Computed values

formula & symmetry & case & method & remark & shear stress [GPa] \\
\hline
cubic AuIn$_2$ & Fm$\bar{3}$m, no. 225 & +3.6% [001]/[110] shear strain & OFR2 & - & 0.756 \\
inverse spinel iron(II,III) oxide & - & +1.5% [110]/[001] shear strain & r²SCAN & doubtful: the cells may differ in a second way, such as a distortion that only some of them made, so their differences needn't come from the stated change & -0.234 \\
orthorhombic C$_2$H$_4$S$_2$ & Pna2$_1$, no. 33 & +2.25% [010]/[100] shear strain & HSE06+D3 & - & 0.039 \\
orthorhombic barium titanate & Amm2, no. 38 & +1.5% [010]/[100] shear strain & revTPSS & - & 1.855 \\
RuCuAl3 & I4mm & +6.75% shear strain between [110] and [001] & WC & doubtful & 7.114 \\
trigonal Ga$_2$NSb & P3m1, no. 156 & +3% [1$\bar{1}$00]/[0001] shear strain & DFT-LDA & - & 0.553 \\
tetragonal CeLi$_2$In & P4/mmm, no. 123 & +4.5% [001]/[100] shear strain & MS0 & doubtful: the differences between the cells may be largely numerical noise or rounding & 1.693 \\
Ru7Al & Fm-3m & +4.5% shear strain between [110] and [001] & GGA-PBEsol & - & 8.486 \\